DFT results

Task: estimate the PET-MAD-S 1.6 (machine-learned potential) result for Al₇P₅Sb₂ in R3m.
Answer: elastic constant C44 35.12 GPa, Poisson's ratio (Hill average) 0.270, Vickers hardness (empirical estimate) 5.676 GPa, longitudinal speed of sound in a polycrystal 6.255 km/s, transverse speed of sound in a polycrystal 3.511 km/s and elastic Debye temperature 410.0 K

Q: What does PET-OMat-S (machine-learned potential) give for SrPt₂Al₉ in P6/mmm?
A: The elastic constant C44 is 40.02 GPa, the Poisson's ratio (Hill average) is 0.297, the longitudinal speed of sound in a polycrystal is 5.114 km/s, the transverse speed of sound in a polycrystal is 2.747 km/s and the elastic Debye temperature is 339.8 K.

Q: What does MACE-MPA-0 (machine-learned potential) give for Nb3Co4Zn in R-3m?
A: The elastic constant C44 is 8.14 GPa, the Poisson's ratio (Hill average) is 0.441, the longitudinal speed of sound in a polycrystal is 4.999 km/s, the transverse speed of sound in a polycrystal is 1.625 km/s and the elastic Debye temperature is 228.7 K.

Task: estimate the PBEsol result for In₆AlAs₇ in I4̄m2.
Answer: elastic constant C44 36.73 GPa, Poisson's ratio (Hill average) 0.292, Vickers hardness (empirical estimate) 4.191 GPa, longitudinal speed of sound in a polycrystal 4.193 km/s, transverse speed of sound in a polycrystal 2.272 km/s and elastic Debye temperature 250.5 K

Q: What does PET-OMat-S (machine-learned potential) give for TaNbCo₄Al₆ in I4/mmm?
A: The elastic constant C44 is 127.2 GPa, the Poisson's ratio (Hill average) is 0.256, the longitudinal speed of sound in a polycrystal is 6.459 km/s, the transverse speed of sound in a polycrystal is 3.701 km/s and the elastic Debye temperature is 516.7 K.

Q: What does PET-OMat-S (machine-learned potential) give for Ta₂IrCo₃ in R3̄m?
A: The elastic constant C44 is 122.7 GPa, the Poisson's ratio (Hill average) is 0.288, the longitudinal speed of sound in a polycrystal is 5.205 km/s, the transverse speed of sound in a polycrystal is 2.840 km/s and the elastic Debye temperature is 395.8 K.

Task: estimate the PET-MAD-S 1.6 (machine-learned potential) result for CsZn₄P₂As in P4/mmm.
Answer: elastic constant C44 22.47 GPa, Poisson's ratio (Hill average) 0.229, longitudinal speed of sound in a polycrystal 3.904 km/s, transverse speed of sound in a polycrystal 2.314 km/s and elastic Debye temperature 272.1 K

Q: What does PET-MAD-S 1.6 (machine-learned potential) give for TaNb₃C₂P₂ in P3m1?
A: The elastic constant C44 is 163.6 GPa, the Poisson's ratio (Hill average) is 0.255, the longitudinal speed of sound in a polycrystal is 6.662 km/s, the transverse speed of sound in a polycrystal is 3.820 km/s and the elastic Debye temperature is 528.6 K.

Task: estimate the MACE-MPA-0 (machine-learned potential) result for Fe₃PbSn₂ in P6/mmm (remark: not the ground state).
Answer: elastic constant C44 49.19 GPa, Poisson's ratio (Hill average) 0.288, longitudinal speed of sound in a polycrystal 4.297 km/s, transverse speed of sound in a polycrystal 2.346 km/s and elastic Debye temperature 294.6 K

Task: estimate the PET-OMAD-S (machine-learned potential) result for Mg₂HgO₃ in I4/mmm.
Answer: elastic constant C44 50.24 GPa, Poisson's ratio (Hill average) 0.344, longitudinal speed of sound in a polycrystal 5.334 km/s, transverse speed of sound in a polycrystal 2.603 km/s and elastic Debye temperature 386.4 K

Q: What does SevenNet-0 (machine-learned potential) give for SrBa₃S₄ in R3̄m?
A: The elastic constant C44 is 28.58 GPa, the Poisson's ratio (Hill average) is 0.271, the longitudinal speed of sound in a polycrystal is 4.209 km/s, the transverse speed of sound in a polycrystal is 2.360 km/s and the elastic Debye temperature is 246.1 K.

Task: estimate the SevenNet-0 (machine-learned potential) result for Sc2TiInO in P4/mmm (remark: doubtful: it relaxed to a cell whose proportions differ from the given one's by over 8%).
Answer: elastic constant C44 26.27 GPa, Poisson's ratio (Hill average) 0.339, longitudinal speed of sound in a polycrystal 5.239 km/s, transverse speed of sound in a polycrystal 2.588 km/s and elastic Debye temperature 336.4 K